Simulation summary

InAl3As4 (P-43m), S on As's site, an ordered alloy by HSE06 hybrid DFT -> distance from the S atom to its nearest neighbour, Al (charge -1) 2.28 Å, displacement of the S atom from the lattice site (charge -1) 0.61 Å
amorphous multicomponent oxide with In, Ga and Zn cations in a mole ratio of 1:2:1, O atom (bonded to 1 In, 2 Ga and 1 Zn; 2.84 Å from the defect) at an O vacancy holding one H (charge -1; as H on metal; the missing O was bonded to 1 In, 1 Ga and 1 Zn; nearest metals In at 1.6 Å, Zn at 1.9 Å, Ga at 2.1 Å, Ga at 3.1 Å and Ga at 3.3 Å) by r2SCAN meta-GGA (remark: not checked against measurements; a learned potential made the glass; it may ionize in a larger cell; metals trap two of the electrons, and in HSE06 such forms are almost never as stable as charge +1; includes a lasting rearrangement of the glass; without the cell's charged background, about 0.2 eV higher per unit of positive charge; with the core hole its sign may differ) -> initial-state O 1s binding-energy shift (relative to its element's mean in the defect-free film) 0.43 eV, initial-state O 1s binding-energy shift (relative to the same atom without the defect) 0.15 eV
the reaction CHCHCCH* → C2H2* + CHC* on Hf/N-terminated HfN(100) by rev-vdW-DF2 (remark: this method missed its lab check) -> activation barrier from the adsorbed reactant 1.34 eV
SiH₃SiHSiH₃ on NiSi(111) (Ni/Si termination) precovered by 1-dimethylamino-2-propoxide at 1.9 per nm², 1.54 nm² cell, dmap: 1-dimethylamino-2-propoxide by rev-vdW-DF2 (remark: the layer has a lower arrangement that the search missed) -> net Bader charge on the adsorbate -0.20 e, work function change on adsorption 0.68 eV, highest harmonic wavenumber of the adsorbate 2176 cm-1
acid–base equilibrium [Ga(C₃H₄N₂)₂(H₂O)₄]³⁺ ⇌ H⁺ + [Ga(C₃H₄N₂)₂(OH)(H₂O)₃]²⁺ in aqueous medium, ligand, in any protonation state: imidazole by r2SCAN-D4/SMD//B3LYP-D4 with 12 explicit outer waters (remark: the same calculation in ωB97M-V/SMD missed its lab check; the method's mean absolute error on like measurements is 2.6 log units) -> pKa at 25 °C 1.3
the reaction CH3CHCH* → CH3CCH* + H* on Al/Cu-terminated θ-CuAl2(101) by r2SCAN+rVV10//rev-vdW-DF2 (remark: not checked against measurements) -> reaction energy (each species adsorbed separately) 0.17 eV
clean GaAs(001)-β2(2×4), reaction Zn(C2H5)2(g) → ZnC2H5* + C2H5* (dissociative adsorption) at the two atoms of one dimer (bare As and bare As), the dimer is a top one, 2.55 nm² cell by transition-state theory on HSE06-D3(BJ)//r2SCAN+rVV10 (remark: r2SCAN+rVV10 missed its lab check on barriers) -> log10 of the rate constant of crossing the barrier in s⁻¹ (from the adsorbed state, 400 °C) 3.4, log10 of the rate constant of crossing the barrier in s⁻¹ (from the adsorbed state, 550 °C) 5.2, log10 of the rate constant of crossing the barrier in s⁻¹ (from the adsorbed state, 700 °C) 6.4
amorphous In2O3, H atom (of a hydroxyl; nearest O at 0.976 and 1.90 Å; its O has In at 2.19 Å (which has 6 O), In at 2.32 Å (6 O), In at 2.43 Å (7 O)) at interstitial H (charge +1; as a hydroxyl; nearest metals In at 2.4 Å, In at 2.7 Å, In at 2.7 Å, In at 2.8 Å and In at 2.8 Å) by HSE06 on r2SCAN geometries (remark: such values missed their lab check, which had only other elements; a learned potential made the glass) -> quadrupole coupling C_Q of ²H 0.263 MHz, field-gradient asymmetry η 0.03
amorphous multicomponent oxide with In, Ga and Zn cations in a mole ratio of 2:1:3, In atom (bonded to 5 O at 2.10 to 2.28 Å), quenched, defect-free, sample ID 4 by LAK on r2SCAN geometries (remark: such values missed their lab check, which had only other elements; a learned potential made the glass) -> quadrupole coupling C_Q of ¹¹⁵In 250 MHz
perovskite-phase SrZrO₃ with 1 calcium substituted for zirconium and 1 oxygen vacancy for every 8 formula units, minimum-energy configuration among those sampled, fully optimized, P1 symmetry, a ≤ b ≤ c in pseudocubic notation by DFT-LDA (remark: the same calculation in r2SCAN+rVV10 missed its lab check; the cell is polar, so this may be a frozen ferroelectric's response) -> soft-mode frequency along a 35 cm-1, soft-mode frequency along b 52 cm-1, soft-mode frequency along c 212 cm-1, soft-mode share of the ionic permittivity along a 0.36, soft-mode share of the ionic permittivity along b 0.10, soft-mode share of the ionic permittivity along c 0.11
AlN (aluminium nitride) (P6₃mc), ordered alloy formed by replacing 1 out of every 8 Al atoms with C, wurtzite, neutral Al₇CN₈ cell (Cm), pulled along [0001] with lateral and shear stresses relaxed to zero by r2SCAN meta-GGA (remark: the cell distorts with no load, and only one orientation of that was followed) -> transverse strain (perpendicular to the load and to [-12-10], at 12.8% tensile strain) -1.8 %, transverse strain (perpendicular to the load and to [-12-10], at 13.1% tensile strain) -1.8 %, transverse strain (perpendicular to the load and to [-12-10], at 13.4% tensile strain) -1.8 %, transverse strain (perpendicular to the load and to [-12-10], at 13.8% tensile strain) -1.7 %
the reaction cyclo[CCHCH(O)CHCH]* + O* → cyclo[CCCHCH(O)CH]* + OH* on Ir(100) by optB88-vdW//rev-vdW-DF2 (remark: the same calculation in rev-vdW-DF2 missed its lab check) -> activation barrier from the separately adsorbed reactants 1.25 eV
SiF₂-Si bond along an edge of a ten-atom silicon cage with H caps, as on Si(100), under aqueous H₂O₂/HCl oxidation, +3 explicit H2O, [preassociated etchant] = 1 M, stepwise oxidation by ωB97M-V/C-PCM//B3LYP-D4 (remark: this method missed its lab check) -> Gibbs energy of the reactant complex relative to the separated reactants (25 °C) 31.9 kJ/mol, Gibbs energy of the intermediate relative to the separated reactants (adduct, 25 °C) 79.1 kJ/mol, Gibbs energy of the second transition state relative to the separated reactants (2 Si-O bonds form, Si-Si breaks, O-O breaks and H transfer, 25 °C) 89.0 kJ/mol, Gibbs energy of the product complex relative to the separated reactants (25 °C) -501.1 kJ/mol
4H-SiC(0001), with one OH on each top Si atom, ordered monolayer of the silanetriol C10H7F17O3Si (O-H* + R-Si(OH)3 → O-Si(OH)2R* + H2O, R = 1H,1H,2H,2H-perfluorodecyl), 3.49 molecules per nm², 2 per cell by optB88-vdW on rev-vdW-DF2 geometries (remark: not checked against measurements; on the hexagonally stacked one of this polytype's two terraces; the silanes aren't cross-linked) -> reaction energy per molecule (from the uncoated surface and the gas, negative if favourable) -1.66 eV
wurtzite gallium mononitride (P6₃mc), Ru_Ga, charge 0, spin 1/2, about Cs symmetry, nucleus: Ga with 4 N at 1.93 to 1.96 Å, 6.39 Å from the atom with the most spin, mean of 2 alike by HSE06 hybrid DFT (remark: the isotropic part lacks core polarization) -> principal ⁶⁹Ga hyperfine value (smallest in size) 9.91 MHz, principal ⁶⁹Ga hyperfine value (middle in size) 10.0 MHz, principal ⁶⁹Ga hyperfine value (largest in size) 11.5 MHz
rearranged form of bare monoclinic ZrO2(001), after replacing 0.9 O per nm² by 2 Br each, reaction O(surface) + Br2(g) → 2 Br(surface) + 1/2 O2(g), 1.07 nm² cell by rev-vdW-DF2//r2SCAN+rVV10 (remark: not checked against measurements) -> mean reaction energy (from zero up to this coverage) -1.21 eV